First-principles data

crystal, space group, functional, remark, average electron effective mass [m_e]
Au₂K₂RbCsP₂, #6, AK13, doubtful, 0.53